Simulation summary

At the HSE06 level, Mg2ZnS3 in Cc shows a calculated VBM–CBM gap of 4.1 eV. According to HSE06+D3, chalcopyrite MgSnP2 has a calculated VBM–CBM gap of 2.3 eV. According to DD-RSH-CAM with spin-orbit coupling, Ca2HfO4 in C2/m has a calculated VBM–CBM gap of 6.3 eV. According to r²SCANh, Ca3Al2Si3O12 garnet has a calculated VBM–CBM gap of 6.8 eV. At the r²SCAN level, Ga4TiO8 in C2/m shows a calculated VBM–CBM gap of 3.0 eV. At the r²SCAN level, FeNi2B in Pnma shows a calculated VBM–CBM gap of 0.0 eV. At the HSE06 level, KTP-type TlTiO(AsO4) shows a calculated VBM–CBM gap of 4.4 eV. At the HSE06 level, CsCdP in P4/nmm shows a calculated VBM–CBM gap of 1.1 eV.